Calculated properties

compound & symmetry & system & theory & remark & result \\
\hline
the gas-phase silylation Ir(acac)(cod) + SiHCl3 → Ir(SiCl3)(cod) + Hacac & - & Hacac: acetylacetone (enol), acac: acetylacetonate, cod: 1,5-cyclooctadiene & PW6B95-D3(BJ)//ωB97X-D3(BJ) & not checked against measurements & transition-state enthalpy at 298 K (relative to the separated reactants, singlet path, step 2 of 2) 32.0 kJ/mol \\
surface reaction RhF6* → RhF5* + F* over MnP-structured RhSi(011), Si-terminated, axes b < a < c, with a preadsorbed H density of 12.6 per nm² & - & 1.58 nm² cell & r²SCAN+rVV10//rev-vdW-DF2 & the same calculation in rev-vdW-DF2 missed its lab check on clean surfaces' barriers; it may split as it lands & activation barrier from the adsorbed reactant 0.20 eV \\
In-Zn-O in the amorphous phase (In:Zn at. ratio 5:1) & - & In atom (neighbours O at 2.05, 2.06, 2.15, 2.15 and 2.24 Å; nearest metal In at 3.20 Å; 2.44 Å from the defect) at an O vacancy (charge +2; the missing O was bonded to 2 In and 2 Zn; nearest metals Zn at 2.3 Å, In at 2.4 Å, In at 2.4 Å, Zn at 2.7 Å and In at 3.8 Å) & r²SCAN ΔSCF & not checked against measurements; a learned potential made the glass; without the cell's charged background, about 0.2 eV higher per unit of positive charge & core-level In 3d binding-energy shift (relative to its element's mean in the defect-free film) 0.43 eV \\
Ga7AlAs8 & F-43m & Zr on Ga's site, an ordered alloy, on the 24g site with 4 As neighbours at a mean 2.46 Å, with the pure elements as reservoirs & r²SCAN with HSE06 band edges & not checked against measurements & formation energy with Fermi level in mid gap 0.49 eV; most stable charge with Fermi level in mid gap 1 e \\
polar orthorhombic hafnium(IV) oxide & No. 29 & point defect Ta_Hf, charge -2, spin 1/2, about C1 symmetry, nucleus: Hf with 7 O at 2.05 to 2.44 Å, 3.09 Å from the atom with the most spin & PBEsol on HSE06 geometries & this charge is never the stable one; the electron may be partly the host's own & net spin on the atom (in its Voronoi cell) 0.101 electrons \\
Ga dangling bond (back-bonds to two As and one O) near Al2O3 on In0.5Ga0.5As(001) with a cation-terminated surface & - & 0.5 Å into the In0.5Ga0.5As from interface 1, the upper cation-terminated (001) face of In0.5Ga0.5As against Al2O3, total charge 0, reaction: Ga-H + HF → Ga-F + H2 & RPBE & one path at one site in one model; not checked against measurements & energy of the initial state relative to the neutral passivated site alone and HF in the gas 0.05 eV; energy of the transition state relative to the neutral passivated site alone and HF in the gas 0.51 eV; energy of the final state relative to the neutral passivated site alone and HF in the gas -0.48 eV; reaction energy from separated reactants to separated products -0.79 eV \\
[Mn(H2O)6]²⁺(aq) + C10H12N2O8⁴⁻(aq) ⇌ [Mn(C10H12N2O8)(H2O)]²⁻(aq) + 5 H2O & - & ligand, in any protonation state: ethylenediaminetetraacetate & PBE0-D3(BJ)/SMD//B3LYP-D4 with 12 explicit outer waters & the same calculation in ωB97M-V/SMD missed its lab check; the method's mean absolute error on like measurements is 3.3 log units & log10 of the binding constant at 25 °C 31.0 \\
rutile TiO2 & P42/mnm & Ni on Ti's site, charge -2, spin 1, about D2h symmetry, nucleus: Ni with 6 O at 2.04 to 2.05 Å, part of the defect and with the most spin & r²SCAN on HSE06 geometries & not checked against measurements & quadrupole coupling eQVzz/h of ⁶¹Ni 2.37 MHz \\
beta-trisilicon tetranitride & - & point defect Pd_Si, charge -2, spin 1, about Cs symmetry, nucleus: N with 2 Si at 1.65 Å and 1 Pd at 2.06 Å, 2.06 Å from the atom with the most spin & PBEsol on HSE06 geometries & - & isotropic ¹⁴N hyperfine coupling a 20.0 MHz; axial ¹⁴N hyperfine coupling b (A∥ = a + 2b) 4.62 MHz; quadrupole coupling eQVzz/h of ¹⁴N -2.13 MHz; net spin on the atom (in its Voronoi cell) 0.194 electrons \\
AlN(10-10), with one F on each top Al and one H on each top N & - & Cl atom (in ClH2Si; bonded to Si) of reacted SiH2Cl2 (split into ClFH2Si (with F from the slab, with no bond to the surface) and Cl (on Al)), coverage 1.08 per nm² & PBEsol ΔSCF on r²SCAN+rVV10 geometries & not checked against measurements; other products may be lower & core-level Cl 2p3/2 binding-energy shift (relative to Cl bonded to Si in gaseous SiH2Cl2) -0.24 eV \\
h-boron nitride & - & point defect Mg_B, net spin 1 μB at charge 0 and 0 μB at charge -1 & DFT-HSE06 & it has rearranged away from the named sites & mass-weighted displacement ΔQ between the charge states (0/-1) 1.97 amu^½ Å; largest displacement of an atom between the charge states (0/-1) 0.32 Å \\
amorphous SiO2 with a surface OH density of 4.1 nm⁻² & - & O atom (bonded to H, and to Si of the surface; donating an H bond to O) of intact adsorbed OH, coverage 0.69 per nm² & r²SCAN+rVV10 & one small patch, and a learned potential made the glass; the surface is metastable, as it has a lower form; a bond of the surface opens & bond length O-H 0.97 Å; bond length O-Si (to the surface) 1.60 Å; hydrogen-bond length from H to its acceptor (donated to O) 1.80 Å; height above the adsorbate-free surface's top heavy atom -0.4 Å \\
cubic carbon & No. 227 & point defect Cl_C, net spin 2 μB at charge -1 and 1 μB at charge -2 & DD-r²SCAN & such values missed their lab check & vertical photoionization energy (electron release from charge -2) 0.31 eV; vertical emission energy if radiative (hole capture at charge -2) 5.28 eV \\
bare InN(10-10) & - & reaction CBr4(g) → CBr3* + Br* (dissociative adsorption; CBr3 goes to the In atom and Br to the N atom) at two bonded surface atoms (bare In and bare N), 1.61 nm² cell & transition-state theory on r²SCAN+rVV10 & this method missed its lab check on barriers & log10 of the rate constant of crossing the barrier in s⁻¹ (from the adsorbed state, 400 °C) 8.6; log10 of the rate constant of crossing the barrier in s⁻¹ (from the adsorbed state, 550 °C) 9.3; log10 of the rate constant of crossing the barrier in s⁻¹ (from the adsorbed state, 700 °C) 9.9 \\
bare SnO2(110) in the rutile structure & - & ordered monolayer of the phosphonic acid C12H27O3P (R-PO(OH)2 → RPO3H* + H*, R = dodecyl, H* on a surface anion), 3.11 molecules per nm², 2 per cell & rev-vdW-DF2 & this kind of calculation missed its lab check; sensitive to the slab's thickness; a proton has passed between the heads, so the equation gives their average form & monolayer thickness (from the uncoated surface's top atom to the molecules', not counting H) 10.3 Å \\
4H-carborundum & No. 186 & (N_C–N_C) defect complex, in its lowest form at each charge & DFT-r2SCAN & the pair may not be bound; its two charges lie on unlike sites or axes; not checked against measurements & transition level above valence band (+1/0) 2.30 eV; pressure coefficient of the transition level's height above the valence band (+1/0) 22 meV/GPa; pressure coefficient of the transition level's depth below the conduction band (+1/0) -20 meV/GPa \\
MgO & Fm-3m & Ni on Mg's site, charge 0, spin 1, about Oh symmetry & PBEsol on HSE06 geometries & - & net spin on all the Mg atoms 0.02 electrons; net spin on all the Ni atoms 1.54 electrons; net spin on all the O atoms 0.44 electrons \\
rhombohedral perovskite lanthanum aluminium oxide & - & (Ca_La–F_O) defect complex, in its lowest form at each charge & DD-r²SCAN & rough, as the host's stress is far from linear; depends on the cell's size; not checked against measurements & relaxation volume (charge 0) -1.9 Å³; slope of the formation energy with tensile biaxial strain in the (001) plane (charge 0) 176 meV/%; slope of the formation energy with tensile strain under uniaxial stress along [100] (charge 0, minimum over orientations) 41 meV/%; slope of the formation energy with tensile strain under uniaxial stress along [100] (charge 0, maximum over orientations) 42 meV/% \\
HCN* on Al-terminated Ni2Al3(10-11) & - & - & rev-vdW-DF2 & this method missed its lab check on binding energies & harmonic free energy of adsorption at 10 Pa (200 °C) -1.20 eV; harmonic free energy of adsorption at 10 Pa (300 °C) -0.94 eV; harmonic free energy of adsorption at 10 Pa (400 °C) -0.68 eV \\
wurtzite zinc monoxide & - & point defect Cr_Zn, in its lowest form at each charge & DFT-r2SCAN & not checked against measurements & transition level above valence band (+2/+1) 0.92 eV; pressure coefficient of the transition level's height above the valence band (+2/+1) -23 meV/GPa; pressure coefficient of the transition level's depth below the conduction band (+2/+1) 33 meV/GPa \\
Si(100)-(2×1), with one H on each dimer atom & - & Cl atom (bonded to Si of the surface) of adsorbed atomic Cl, coverage 0.85 per nm² & r²SCAN on r²SCAN+rVV10 geometries & a bond of the surface opens & Bader charge of Cl (ground state) -0.77 e; Bader charge of Cl (with the core hole, counting its charge) -0.03 e; adsorbate's gain of Bader electrons with the core hole (which overstates the charge transfer) 0.27 \\
amorphous In-Ga-Zn oxide (In:Ga:Zn = 2:1:3) & - & O atom (bonded to 1 In and 2 Ga; 3.11 Å from the defect) at interstitial H (charge +1; as a hydroxyl; nearest metals Ga at 2.4 Å, Zn at 2.6 Å, Zn at 2.7 Å, In at 2.7 Å and Ga at 3.0 Å) & HSE06 on r²SCAN geometries & such values missed their lab check; a learned potential made the glass & quadrupole coupling C_Q of ¹⁷O 5.36 MHz \\
Al(111) (clean) & - & band of the antisymmetric deformation of CH3 bonded to Si (mixed with the umbrella of CH3 bonded to N; 7 modes per cell) at the reacting site before the step SiMe3* → SiMe2* + Me* (earlier: SiMe3(NMe2) dissociates at its bond to NMe2), 1.1 nm² cell & rev-vdW-DF2 & not checked against measurements & infrared intensity (per cell, field normal to the surface) 2.1 km/mol \\
gaseous pyridazine & - & - & binary-encounter-Bethe (BEB) theory on G0W0 levels//ωB97X-D3(BJ) & not checked against measurements & electron energy at the peak of the ionization cross section 78 eV \\
cubic ruthenium monoaluminide & No. 221 & random substitution of aluminum by rhenium, 11.8 per 100 lattice sites, or 24% of the Al sites, atoms at rest, averaged over directions & PBEsol + Kubo-Greenwood & - & residual resistivity 178 μΩ cm; residual resistivity per defect concentration 15 μΩ cm per % of sites \\
an O vacancy near the interface of HfO2/SiO2 on Si0.75Ge0.25(001) strained to Si & - & 2.6 Å into the amorphous SiO2 from interface 1, the upper (001) face of Si0.75Ge0.25 against SiO2, total charge 0, reaction: among the atoms of Si-Si + a free H atom, a step that breaks Si-H and forms Si-Si and Si-H & DFT-r2SCAN & one path at one site in one model; the start was held apart, and is no minimum; not checked against measurements & energy of the initial state relative to the neutral site alone and a free H atom -0.67 eV \\
bilayer of a-Al2O3 on top of a-InGaZn4O7 & - & O atom (bonded to 3 Al at 1.73 to 2.00 Å; 2.4 Å from the defect's centre; 2.1 Å into the amorphous Al2O3 from the interface) at Zn on Al's site (charge -1; 0.2 Å into the amorphous InGaZn4O7 from the interface) in a stack & PBEsol ΔSCF on HSE06 geometries & atoms' shifts narrowly missed their lab check; one small model of the interface & core-level O 1s binding-energy shift (relative to the mean line inside the amorphous Al2O3 without the defect) -1.09 eV; initial-state part of the O 1s shift (relative to the mean line inside the amorphous Al2O3 without the defect) -0.87 eV; final-state (screening) part of the O 1s shift (relative to the mean line inside the amorphous Al2O3 without the defect) -0.22 eV \\
amorphous In-Ga-Zn oxide (In:Ga:Zn = 1:2:1) & - & O atom (neighbours In at 2.07 Å (which has 5 O), In at 2.09 Å (6 O), In at 2.12 Å (6 O)), defect-free, quenched sample 6, 1 eV broadening, energy scale calibrated to ZnO's measured peak & r²SCAN with half a core hole & such values missed their lab check; a learned potential made the glass & onset of the O K-edge absorption (where the cross-section reaches 0.25 Mb) 531.37 eV; centroid of the O K-edge absorption (over 528 to 548 eV) 538.51 eV; peak energy of the O K-edge absorption (1st of 2 peaks) 533.3 eV; peak energy of the O K-edge absorption (2nd of 2 peaks) 539.8 eV \\
amorphous Ga2O3 & - & O atom (bonded to 3 Ga; 3.81 Å from the defect) at an O vacancy (charge +2; the missing O was bonded to 3 Ga; nearest metals Ga at 1.6 Å, Ga at 2.0 Å, Ga at 2.1 Å, Ga at 3.6 Å and Ga at 3.6 Å) & HSE06 on r²SCAN geometries & such values missed their lab check; a learned potential made the glass; includes a lasting rearrangement of the glass & quadrupole coupling C_Q of ¹⁷O 6.82 MHz \\
amorphous Ga-Zn oxide (Ga:Zn = 1:5) & - & O atom (bonded to 4 Zn; 3.59 Å from the defect) (the lower in coupling of 2 such) at interstitial H (charge -1; as a hydroxyl; nearest metals Zn at 2.3 Å, Zn at 2.5 Å, Zn at 2.8 Å, Zn at 3.0 Å and Zn at 3.4 Å) & LAK on r²SCAN geometries & such values missed their lab check; a learned potential made the glass; metals trap two of the electrons, and in HSE06 such forms are almost never as stable as charge +1; includes a lasting rearrangement of the glass & quadrupole coupling C_Q of ¹⁷O -2.32 MHz \\
the aqueous cleavage of the Si-O bond of Si(OSiH3)F2-OSiH3 (a cluster model of SiO2) by F⁻ & - & 2 further explicit waters, etchant at 1 mol/L, an alternative to the lowest path found, associative path & ωB97M-V/C-PCM//B3LYP-D4 & this method missed its lab check; rough, as a constrained structure stands in for a saddle & Gibbs energy barrier at 25 °C (largest rise from the reactants or any minimum reached first) 63.4 kJ/mol \\
amorphous indium gallium zinc oxide with an atomic ratio of In:Ga:Zn = 1:4:1 & - & O atom (neighbours Ga at 1.83 Å (which has 4 O), Ga at 1.99 Å (5 O), Zn at 2.09 Å (4 O); 3.23 Å from the defect) at an O vacancy (charge 0; the missing O was bonded to 2 Ga and 1 Zn; nearest metals Zn at 1.3 Å, Ga at 1.5 Å, Ga at 2.9 Å, Ga at 3.2 Å and Ga at 3.3 Å) & LAK ΔSCF on r²SCAN geometries & not checked against measurements; a learned potential made the glass & core-level O 1s binding-energy shift (relative to its element's mean in the defect-free film) -0.44 eV \\